First-principles data

When SrNi4GeP2 (P4/mmm, tetragonal) is calculated with r²SCAN, the product of resistivity and electron mean free path along the least favourable axis is 34.3 ×10⁻¹⁶ Ω m².
When Ti3RuIr2 (P4/mmm, tetragonal) is calculated with r²SCAN, the interband part of Im ε(ω) at a photon energy of 3 eV is 28 and the interband part of Im ε(ω) at a photon energy of 5 eV is 15.
When BaIr2Ga2B (P4/mmm, tetragonal) is calculated with r²SCAN, the E_form is -0.53 eV per atom.
We ran r²SCAN on SrLaTcN4 (P21/m, monoclinic) and found that its effective mass of electrons is 1.40 m₀.
We ran r²SCAN on Ti3Au2In3 (P-62m) and found that its average Bader charge of Ti is 1.29 e, its average Bader charge of Au is -1.50 e and its average Bader charge of In is -0.29 e.
We ran r2SCAN+U on BaCrAsO6 (P312, trigonal) and found that its bulk-to-shear modulus ratio is 2.42, its longitudinal sound velocity is 5.90 km s⁻¹, its sound velocity vT (shear mode) is 3.05 km s⁻¹, its mean sound velocity vm is 3.41 km s⁻¹, its TD is 425 K and its minimum lattice thermal conductivity κ_min is 1.2 W/m·K.
When C9H16B9CoP2 (P-1, triclinic) is calculated with r2SCAN+rVV10, the average Bader charge of Co is 0.49 e, the average Bader charge of B is 0.59 e, the average Bader charge of C is -0.07 e, the average Bader charge of P is -0.18 e and the average Bader charge of H is -0.30 e.
When CoAuAl2 (P4/mmm, tetragonal) is calculated with r²SCAN, the V/N is 13.7 Å^3/atom.